Simulation summary

With HSE, we obtain for orthorhombic Pt₄NiCo₅ [Cmmm] a formation energy of -0.45 eV per atom.
Calculations on the (100) surface of Pb2CdSSe2 [Imm2] (10.3 Å film) with DFT-LDA yield a work function of 4.63 eV.